Computed values

- TiO₂(110) (rutile, fluorinated, terminal F: 5.2 nm⁻², bridging F: 5.2 nm⁻²), etch step *TiF2 + HF(g) → *TiF2-F + H (on 1 O) (HF splitting its H-F bond), initial bonds (Å) of one Ti at the site: O 1.86, O 1.90, O 1.90, O 2.02, F 1.97, F 1.97, cell area (nm²): 1.15: rev-vdW-DF2//r2SCAN+rVV10 (remark: not checked against measurements; sensitive to the slab's thickness; the surface is metastable, as it has a lower form) ΔE_ads before reaction (negative if bound) -0.20 eV, reaction energy relative to the separated reactants 0.60 eV
- H-terminated Si(001)-(2×1) with one subsurface C atom directly below the reaction site, reaction H(g) + H* → H2(g) (abstraction by a radical) at a surface Si atom, periodic surface cell, 2.36 nm²: ωB97M-V//r2SCAN+rVV10 with a CCSD(T) cluster correction (remark: not checked against measurements) adsorption energy of the reactant before it reacts (negative values mean binding) 0.03 eV, energy of the separated products relative to the separated reactants -0.95 eV, ΔE_rxn from the separated reactants to the adsorbed products, prior to desorption -1.01 eV, E_des of the gaseous product 0.06 eV
- amorphous SiO₂ with a surface OH concentration of 4.1 × 10¹⁴ cm⁻², etch step (*O)2SiF2 + PF3(g) → (*O)SiF3 + *OPF2 (PF3 breaking the Si-O back bond; once the site has reacted with 1 HF), Si site with initial bond lengths Si-F 1.57, 1.58 Å and Si-O 1.60, 1.61 Å, breaking the 1.61 Å bond, 1.45 nm² cell: rev-vdW-DF2//r2SCAN+rVV10 (remark: not checked against measurements; one patch of a glass that a learned potential made; one site of one small amorphous model; the surface is metastable, as it has a lower form) ΔE_ads prior to reaction (< 0 when bound) -0.52 eV, product energy relative to the separated reactants -0.22 eV, reaction energy E_rxn of product formation at the best site located, referenced to infinitely separated reactants -0.26 eV
- otherwise Br-passivated Si(001)-2×1 surface, reaction SiH2Cl2(g) → SiH2Cl* + Cl* (dissociative adsorption) at the two atoms of one dimer (bare Si and bare Si), periodic surface cell, 2.36 nm²: HSE06-D3(BJ)//r2SCAN+rVV10 with a CCSD(T) cluster correction (remark: not checked against measurements) adsorption energy of the reactant before it reacts (negative values mean binding) -0.70 eV, reaction energy from separated reactants to product -2.24 eV
- OH-covered amorphous InGaZnO₄ (6.9 nm⁻²), etch step HF(g) → F (on 1 In) + H (on 1 O) (HF splitting its H-F bond, starting over Zn and O), 1.16 nm^2 surface supercell: r2SCAN+rVV10 (remark: not checked against measurements; one patch of a glass that a learned potential made; the surface is metastable, as it has a lower form) ΔE_ads before reaction (negative if bound) -0.82 eV, reaction energy relative to the separated reactants -0.89 eV
- hydroxylated β-Ga2O3(010), with 5.8 terminal OH and 5.8 bridging OH per nm², reaction O-H* + Hf(NEtMe)4 → O-Hf(NEtMe)3* + HNEtMe (first ligand exchange), 1.37 nm² cell: r2SCAN+rVV10 (remark: not checked against measurements) adsorption energy of the reactant before it reacts (negative values mean binding) -1.76 eV, energy of the separated products relative to the separated reactants -1.55 eV, overall reaction energy at the best site found, separated reactants to separated products -2.23 eV, ΔE_rxn from the separated reactants to the adsorbed products, prior to desorption -2.47 eV, E_des of the gaseous product 0.92 eV
- otherwise H-covered Ge(110), reaction P(SiH3)3(g) → P(SiH3)2* + SiH3* (dissociative adsorption) at two bonded surface atoms (bare Ge and bare Ge), 1.36 nm² cell: RPBE//r2SCAN+rVV10 (remark: not checked against measurements) adsorption energy of the reactant before it reacts (negative values mean binding) 0.21 eV, reaction energy from separated reactants to product -0.10 eV
- otherwise H-passivated Ge(001)-2×1 surface, reaction SiHCl3(g) → SiHCl2* + Cl* (dissociative adsorption; SiHCl2 goes to the Ge atom and Cl to the Si atom) at the two atoms of one dimer (bare Ge and bare Si), periodic surface cell, 2.56 nm²: HSE06-D3(BJ)//r2SCAN+rVV10 (remark: not checked against measurements) adsorption energy of the reactant before it reacts (negative values mean binding) -0.63 eV, reaction energy from separated reactants to product -2.33 eV
- bare InP (110) surface, reaction PH2C(CH3)3(g) → PHC(CH3)3* + H* (dissociative adsorption; PHC(CH3)3 goes to the In atom and H to the P atom) at two bonded surface atoms (bare In and bare P), slab area 1.47 nm² per cell: RPBE//r2SCAN+rVV10 (remark: not checked against measurements) ΔE_ads of the pre-reaction complex (negative when bound) -0.27 eV, reaction energy ΔE (separated reactants → product) -0.04 eV
- bare monoclinic ZrO2(-111), etch step CH2F2(g) → CH2F (on 1 O) + F (on 1 Zr) (CH2F2 breaking its C-F bond), 1.33 nm² cell: r2SCAN+rVV10 (remark: not checked against measurements) ΔE_ads prior to reaction (< 0 when bound) -0.84 eV, product energy relative to the separated reactants -2.13 eV
- bare germanium (001) wafer surface, 2×1 reconstructed, reaction SiH2Cl2(g) → SiHCl2* + H* (dissociative adsorption; SiHCl2 goes to the P atom and H to the Ge atom) at the two atoms of one dimer (bare Ge and bare P), periodic surface cell, 2.56 nm²: HSE06-D3(BJ)//r2SCAN+rVV10 (remark: not checked against measurements; its electronic state is in doubt) adsorption energy of the reactant before it reacts (negative values mean binding) -0.69 eV, reaction energy from separated reactants to product -1.75 eV
- β-Si₃N₄(0001) with 6.0 × 10¹⁴ NH₂/cm² and 6.0 × 10¹⁴ NH/cm², etch step (*N)SnF3 + H2O(g) → *NH + SnF3(OH)(g) (H2O breaking the last Sn-N back bond; once the site has reacted with 2 HF; Sn in place of the reacting Si atom; the site also has a dative bond to *NH; the site also has a dative bond to *NH2), supercell cross-section 1.50 nm²: HSE06-D3(BJ)//r2SCAN+rVV10 with a ωB97M-V cluster correction (remark: not checked against measurements) ΔE_ads prior to reaction (< 0 when bound) -0.52 eV, ΔE_rxn with reactants and products at infinite separation 1.67 eV, ΔE (separated reactants → adsorbed products) -0.82 eV, desorption energy of the gas-phase product 2.49 eV
- hydroxylated MgO(111) at a bridging OH density of 13.1 nm⁻², reaction O-Mg(C5H5)* + H2O → O-Mg(OH)* + CpH (co-reactant's ligand exchange; following O-H* + MgCp2 → O-Mg(C5H5)* + CpH; the grafted Mg is bonded to one O and two OH of the surface), periodic surface cell, 0.91 nm²: RPBE//r2SCAN+rVV10 (remark: not checked against measurements) adsorption energy of the reactant before it reacts (negative values mean binding) -0.21 eV, energy of the separated products relative to the separated reactants -0.08 eV, ΔE_rxn from the separated reactants to the adsorbed products, prior to desorption 0.24 eV, E_des of the gaseous product -0.32 eV
- fluorinated α-Al2O3(0001), with 15.3 F per nm², ligand transfer F* + SiCl3(CH3) → Cl* + SiFCl2(CH3), which hands Cl to a top Al atom (originally bonded to 3 O and 3 F), 1.37 nm² cell: HSE06-D3(BJ)//r2SCAN+rVV10 (remark: not checked against measurements) ΔE_ads before reaction (negative if bound) -0.45 eV, energy of the separated products relative to the separated reactants, in the most stable surface configuration found 0.53 eV
- pristine α-MoO₃(010), ligand transfer O* + BBr3 → O-BBr2* + Br*, which hands Br to a top Mo atom (originally bonded to 6 O), 1.29 nm^2 surface supercell: rev-vdW-DF2//r2SCAN+rVV10 (remark: not checked against measurements; its electronic state is in doubt; the slab may be too thin) ΔE_ads before reaction (negative if bound) -0.30 eV
- bare GaN(10-10), reaction HfCl4 → HfCl3* + Cl* (dissociative adsorption), 0.99 nm² cell: ωB97M-V//r2SCAN+rVV10 (remark: not checked against measurements) adsorption energy of the reactant before it reacts (negative values mean binding) -4.16 eV, reaction energy from separated reactants to product -3.87 eV
- hydroxylated monoclinic HfO2(001), with 7.6 bridging OH per nm², reaction O-H* + AlMe2Cl → O-AlMeCl* + CH4 (first ligand exchange), 1.06 nm² cell: HSE06-D3(BJ)//r2SCAN+rVV10 (remark: not checked against measurements) adsorption energy of the reactant before it reacts (negative values mean binding) -2.40 eV, energy of the separated products relative to the separated reactants -3.96 eV, ΔE_rxn from the separated reactants to the adsorbed products, prior to desorption -4.24 eV, E_des of the gaseous product 0.28 eV
- (010) surface of YF₃, ligand transfer F* + AlCl(CH3)2 → CH3* + AlFCl(CH3), which hands CH3 to a top Y atom (originally bonded to 8 F), 1.66 nm^2 surface supercell: rev-vdW-DF2//r2SCAN+rVV10 (remark: not checked against measurements) ΔE_ads before reaction (negative if bound) -1.29 eV, ΔE (separated reactants → separated products) 0.93 eV, ΔE_rxn (separated reactants → adsorbed products, before desorption) -0.89 eV, desorption energy (E_des) of the gas-phase product 1.82 eV